Calculated properties

| compound | symmetry | case | method | remark | result |
|---|---|---|---|---|---|
| amorphous ternary oxide containing indium and gallium in a mole ratio of 3 to 1 | - | O atom (bonded to 2 In and 1 Ga; 3.70 Å from the defect) at interstitial H (charge +1; as a hydroxyl; nearest metals In at 2.6 Å, In at 2.7 Å, In at 2.8 Å, Ga at 2.9 Å and In at 3.5 Å) | HSE06 on r2SCAN geometries | such values missed their lab check; a learned potential made the glass | quadrupole coupling C_Q of ¹⁷O 6.46 MHz |
| gas-phase ion-pair formation e⁻ + Si(iBu)F2 → SiF2⁻ + iBu⁺ (rearranged) + e⁻ | - | - | CCSD(T)//ωB97X-D3(BJ) | not checked against measurements | thermochemical threshold energy at 0 K 7.96 eV |
| Hf$_{0.5}$Zr$_{0.5}$O$_{2}$ (polar orthorhombic Pca2₁) doped with B on 6.25% of the cation sublattice and charge-balanced by vacancies on 1.56% of O sites | - | 0 GPa, Hf$_{15}$Zr$_{15}$B$_{2}$O$_{63}$ quasirandom supercell, single configuration | HSE | not checked against measurements | lattice constant a 5.251 Å; lattice constant b 5.066 Å; lattice constant c 5.063 Å |
| Ni adatom formation via Ni(CH$_{3}$N(CH$_{3}$)CHCH(CH$_{3}$)O)* → Ni* + CH$_{3}$N(CH$_{3}$)CHCH(CH$_{3}$)O* on the Si-terminated (111) face of NiSi$_{2}$ | - | - | r2SCAN+rVV10//rev-vdW-DF2 | this method puts whole depositions too far uphill | reaction energy (each species adsorbed separately) 0.34 eV |
| 4H-carborundum | - | platinum-on-silicon substitution (PtSi), at a hexagonal (h) Si lattice site, total spin moment 1 μB in the +1 charge state and 2 μB in the 0 charge state | HISS | the spin is unsure; this method missed its lab check | transition level above valence band (+1/0) 1.33 eV; transition level below conduction band (+1/0) 2.35 eV |
| melt-quenched amorphous InGaZnO$_{4}$ (quench rate 3 K/ps) | - | Zn atom (bonded to 4 O; 3.54 Å from the defect) at an O vacancy (charge +2; the missing O was bonded to 3 Ga; nearest metals Ga at 1.7 Å, Ga at 2.1 Å, Ga at 2.7 Å, Ga at 2.7 Å and In at 3.3 Å) | r²SCAN | not checked against measurements; a learned potential made the glass; includes a lasting rearrangement of the glass; without the cell's charged background, about 0.2 eV higher per unit of positive charge; with the core hole its sign may differ | initial-state Zn 1s binding-energy shift (relative to its element's mean in the defect-free film) -0.64 eV; initial-state Zn 1s binding-energy shift (relative to the same atom without the defect) -0.06 eV |
| LaRh$_{3}$Ga$_{2}$ | P6/mmm | r2SCAN-relaxed structure | r2SCAN with spin–orbit coupling | - | ballistic conductance per area (across the (0001) plane) 0.972 ×10¹⁵ S/m²; ballistic conductance per area (across the (10-10) plane) 0.375 ×10¹⁵ S/m²; ballistic conductance per area (across the (11-20) plane) 0.372 ×10¹⁵ S/m²; ballistic conductance per area (across the (10-11) plane) 0.852 ×10¹⁵ S/m² |
| polar orthorhombic (Pca21) ZrO$_{2}$ with Lu on 3.12% of the cation sites and Nb on 3.12% of the cation sites | - | 0 GPa, Zr$_{30}$LuNbO$_{64}$ quasirandom supercell, single configuration | r2SCAN+rVV10 | not checked against measurements | lattice constant a 5.272 Å; lattice constant b 5.060 Å; lattice constant c 5.084 Å |
| gaseous CoCl(OH) | - | name: chloro(hydroxo)cobalt | ωB97M-V//ωB97X-D3(BJ) | not checked against measurements | vertical ionization energy 10.35 eV; adiabatic ionization energy 10.17 eV; vertical electron affinity 1.65 eV; adiabatic electron affinity 1.87 eV; anion vertical detachment energy 2.08 eV |
| gas-phase dissociation SbPhCl2⁻ → SbCl2 + Ph⁻ | - | - | ωB97M-V//ωB97X-D3(BJ) | not checked against measurements | dissociation energy at 0 K 3.51 eV |
| gaseous SnCl2Br⁺ | - | singlet, cation of: bromodichlorotin | ωB97X-D3(BJ) | - | zero-point energy 0.094 eV |
| AlMe3 adsorbed on a free monolayer of MoS2 | - | molecular adsorption, coverage 0.72 nm⁻² | HSE06-D3//r2SCAN+rVV10 | not checked against measurements | adsorption energy (against half a free Al2Me6 molecule) -0.25 eV |
| fluorinated α-Al$_{2}$O$_{3}$ (0001) surface with 15.3 bridging F/nm², after uptake of 1.5 HF/nm² | - | removal of one surface atom as AlF3(g), 1.37 nm² surface cell | rev-vdW-DF2//r2SCAN+rVV10 | not checked against measurements; a rebuilt layer, which a real surface needn't reach; an upper bound | removal energy (at the easiest site found, with any ligands taken from the surface) 2.69 eV |
| clean W(110) surface | - | reaction Hf(NMe2)4 → C8H23HfN4* + H* (by C-H scission; Hf(NMe2)4 = tetrakis(dimethylamido)hafnium) at a full inhibitor layer of trimethoxy(phenyl)silane (bound by SiPh(OMe)3 → SiC9H13O3* + ½ H2; 1.3 per nm²), less one molecule per cell,, 1.48 nm² slab cell, gas phase at 10 Pa | transition-state theory on r2SCAN+rVV10 | not checked against measurements; with estimated vibrations | Arrhenius activation energy of the reaction from the adsorbed state (250 °C) 0.31 eV; log10 of the prefactor of the reaction from the adsorbed state in s⁻¹ (250 °C) 13.1; log10 of the rate constant of the reaction from the adsorbed state in s⁻¹ (250 °C) 10.1; log10 of the reverse rate constant in s⁻¹ (250 °C) -2.1; log10 of the reaction probability per collision (250 °C) 0.0 |
| the aqueous equilibrium [Co(NH3)5(H2O)]²⁺ + NH3 ⇌ [Co(NH3)6]²⁺ + H2O | - | - | r2SCAN-D4/SMD//B3LYP-D4 with 12 explicit outer waters | the same calculation in ωB97M-V/SMD missed its lab check; the method's mean absolute error on like measurements is 1.9 log units; a structure keeps a stray imaginary mode | log10 of the binding constant at 25 °C -0.1 |
| gas-phase dissociative ionization e⁻ + Ge(hmds) → Ge + hmds⁺ (rearranged) + 2 e⁻ | - | hmds: bis(trimethylsilyl)amido | B2GP-PLYP-D3(BJ)//ωB97X-D3(BJ) | not checked against measurements; an atom's spin-orbit lowering may be too small | thermochemical threshold energy at 0 K 9.47 eV |
| isolated neutral Mg–Xe atom pair | - | spin treatment: unrestricted, state: lowest found | scalar-relativistic r2SCAN | - | net number of unpaired spins (1.2 Å apart) 0.00; net number of unpaired spins (1.3 Å apart) 0.00; net number of unpaired spins (1.4 Å apart) 0.00; net number of unpaired spins (1.5 Å apart) 0.00; net number of unpaired spins (1.6 Å apart) 0.00; net number of unpaired spins (1.8 Å apart) 0.00 |
| reaction Hf(N(CH3)2)2(NH)* → Hf(N(CH3)2)2N* + H* on Hf/N-terminated HfN(100) | - | - | optB88-vdW//rev-vdW-DF2 | this method puts whole depositions too far uphill; the program warned about an electronic state | reaction energy (each species adsorbed separately) -0.20 eV |
| an N vacancy near the interface of SiO2 on the polar faces of GaN | - | 3.9 Å into the GaN from interface 1, the Ga face, (0001), of GaN against SiO2, at a site bonded to 4 Ga | HISS | one site in one model; not converged with the cell's size; the same calculation in HSE06 missed its lab check | effective correlation energy U (charge +2) -0.08 eV |
| gas-phase dissociation Hacnac → CH3C(O)CHC(CH3)NH + CH3 | - | parent molecule: 4-methylamino-3-penten-2-one | B2GP-PLYP-D3(BJ)//ωB97X-D3(BJ) | not checked against measurements | bond dissociation energy at 0 K 3.40 eV |
| IrSi | Pnma | Si vacancy | r²SCAN | this method missed its lab check on diffusion in compounds; the perfect crystal would probably distort at 0 K; the crystal distorts easily, so it may depend on the cell | migration barrier (along b) 1.18 eV |
| gas-phase reaction SiCl(CH3)3 → SiCl(CH2)(CH3)2 + H | - | - | a collision-limit estimate on PBE0-D3(BJ) with Lindemann falloff | not checked against measurements | log10 of an upper bound on the rate constant in s⁻¹ (300 °C, in 100 Pa of N2) -20.1 |
| I abstraction from adsorbed cyclo[C(CH$_{2}$CH$_{3}$)(SiI)CHCHCHCH] giving adsorbed cyclo[C(CH$_{2}$CH$_{3}$)(Si)CHCHCHCH] and adsorbed I on Ru/Si-terminated CsCl-type RuSi(110) | - | - | rev-vdW-DF2 | not checked against measurements | reaction energy (each species adsorbed separately) -0.13 eV |
| antipolar Pbca phase of Hf$_{0.5}$Zr$_{0.5}$O$_{2}$ with Al substituted on 6.25% of the cation sites and 1.56% of the O sites vacant for charge compensation | - | on a (111) polar-phase template at +1% epitaxial strain, in its own energetically favored orientation, one Hf$_{15}$Zr$_{15}$Al$_{2}$O$_{63}$ quasirandom configuration | GGA-PBEsol | not checked against measurements | shortest edge of the pseudocubic cell 5.011 Å; middle edge of the pseudocubic cell 5.068 Å; longest edge of the pseudocubic cell 5.230 Å |
| Sb_Al defect 4.9 Å beneath the Al/Sc-terminated (111) surface of Al$_{3}$Sc | - | - | BEEF-vdW on rescaled rev-vdW-DF2 geometries | the same calculation in rev-vdW-DF2 missed its lab check on pure metals | substitution energy (Sb taken from gaseous SbH3 minus 3/2 H2, Al returned to solid Al) -0.73 eV |
| reaction Al(CH3CH(CH2)CH3)2(acac)* → Al(CH3CH(CH2)CH3)(acac)* + CH3CH(CH2)CH3* on Al-terminated RuAl(100) | - | acac: acetylacetonate | harmonic transition-state theory on optB88-vdW//rev-vdW-DF2 | the same calculation in rev-vdW-DF2 missed its lab check on barriers | log10 of the forward rate constant in s⁻¹ (200 °C) 3.6; log10 of the forward rate constant in s⁻¹ (300 °C) 5.2; log10 of the forward rate constant in s⁻¹ (400 °C) 6.3; log10 of the backward rate constant in s⁻¹ (300 °C, per site at unit coverages) 3.4; log10 of the reaction probability per collision from the gas (300 °C) 0.0 |
| the aqueous cleavage of the Si-N bond of Si(OH)3-NH2 (a cluster model of silicon nitride) by F⁻ | - | no further explicit waters, etchant at 1 mol/L, associative path | ωB97M-V/SMD//B3LYP-D4 | this method missed its lab check; with so few waters the separated reactants lie too high, so the etchant seems too reactive | Gibbs energy of the reactant complex relative to the separated reactants (25 °C) -31.3 kJ/mol; Gibbs energy of the first transition state relative to the separated reactants (Si-F forms, 25 °C) 22.0 kJ/mol; Gibbs energy of the intermediate relative to the separated reactants (adduct, 25 °C) -22.4 kJ/mol; Gibbs energy of the product complex relative to the separated reactants (25 °C) -71.4 kJ/mol |
| rock salt Al0.67Sc0.33N with Mg on 8.33% of the cation sites and Hf on 8.33% of the cation sites | - | stress-free, one quasi-random Al24Sc16Hf4Mg4N48 cell | GGA-PBEsol | not checked against measurements | lattice constant a 4.281 Å |
| Al-terminated D022 Al3Ti(001) with a flat, clean surface | - | primitive surface unit cell | r²SCAN | - | relaxation of the top interlayer spacing (negative if it contracts) -4.5 % |
| amorphous In-Ga-Zn oxide (In:Ga:Zn = 2:2:1) | - | In atom (bonded to 6 O; to 5 O without the defect; 2.60 Å from the defect) at interstitial H (charge -1; as a hydroxyl; nearest metals Zn at 2.2 Å, In at 2.5 Å, In at 2.6 Å, Ga at 2.7 Å and Zn at 2.7 Å) | LAK on r2SCAN geometries | such values missed their lab check, which had only other elements; a learned potential made the glass; metals trap two of the electrons, and in HSE06 such forms are almost never as stable as charge +1; includes a lasting rearrangement of the glass | quadrupole coupling C_Q of ¹¹⁵In -182 MHz |
| Si(100)-(2×1) passivated with one H per dimer atom (two per dimer) | - | etch step (*Si)2(*SiH)SiH + HBr(g) → (*Si)(*SiH)SiHBr + *SiH (HBr breaking the Si-Si back bond), 1.18 nm² surface cell | RPBE//r2SCAN+rVV10 | not checked against measurements | adsorption energy before reaction (negative if bound) 0.14 eV; reaction energy (from the separated reactants to the product) 0.22 eV |
| polar orthorhombic (Pca21) HfO2 with Ti on 6.25% of the cation sites | - | (111) film at -3% biaxial strain, one quasi-random Hf30Ti2O64 cell, uniform polarization reversal with oxygen crossing the cation planes, through Pbcm | HSE06 on r2SCAN+rVV10 geometries | - | calculated band gap (at the transition state) 4.8 eV |